Calculated properties

Crystal; Space group; Case; Method; Energy relative to the P-4m2 ordering with 17% unlike pairs [meV/atom]
tetragonal BiGa2Sb; P-4m2; P-4m2 atomic arrangement with 67% mixed pairs; DFT-r2SCAN; 1.462